Computed values

r²SCAN run on copper (Cu) (space group Fm-3m), periodically ordered alloy containing 1 Al_Cu per 16 Cu lattice sites, neutral Cu15Al cell of space group Im-3m, uniaxial tension along [110], other stress components relaxed finished: distance between the Cu-Cu neighbours that the load stretches most (at 0% tensile strain) = 2.530 Å, distance between the Cu-Cu neighbours that the load stretches most (at 1% tensile strain) = 2.558 Å, distance between the Cu-Cu neighbours that the load stretches most (at 2.5% tensile strain) = 2.600 Å, distance between the Cu-Cu neighbours that the load stretches most (at 5% tensile strain) = 2.672 Å, distance between the Cu-Cu neighbours that the load stretches most (at 6.2% tensile strain) = 2.708 Å, distance between the Cu-Cu neighbours that the load stretches most (at 6.9% tensile strain) = 2.727 Å